DFT results

Q: What does r²SCAN on r²SCAN+rVV10 geometries give for a surface Si atom (bonded to 4 O, and to O of the adsorbate; 1.1 Å below the adsorbate-free surface's top heavy atom; one of 2 alike) beside intact adsorbed Hf(OMe)4 on dehydrated amorphous SiO2 with strained, exposed Si sites and 1.4 free OH/nm² (at a coverage of 0.69/nm²) (remark: one small patch, and a learned potential made the glass; the surface is metastable, as it has a lower form; at best metastable, as a reacted form is lower)?
A: The atoms-in-molecules (AIM) charge on Si in the ground state is 3.23 e, the atoms-in-molecules (AIM) charge on Si with the core vacancy present and its charge counted is 3.37 e and the range of initial-state Si 2p3/2 core-level shifts among like atoms (max − min) is 0.34 eV.